First-principles data

When a-Al2O3-SrO-La2O3-Nb2O5 (molar ratio 52.1:29.1:12:6.8) is calculated with DFT (r2SCAN) (remark: a learned potential made the glass), the dielectric constant κ (static) is 10.7.

When a-Si0.5B0.32Y0.18O0.75N0.67 is calculated with r²SCAN with HSE06's shift (remark: a learned potential made the glass), the computed Tauc-plot optical bandgap is 4.62 eV and the index of refraction at 633 nm is 1.826.

We ran a learned potential on amorphous Ge29.5As20Se50.5 and found that its volumetric mass density is 4.349 g cm⁻³, its atomic number density ρ0 is 34.33 atoms/nm³ and its mean number of nearest neighbours per atom is 2.799.

We ran r²SCAN with HSE06's shift on a-HfO2-Al2O3-TiO2 (molar ratio 44.3:19.8:35.9) (remark: a learned potential made the glass) and found that its computed Tauc-plot optical bandgap is 4.27 eV and its index of refraction at 633 nm is 2.087.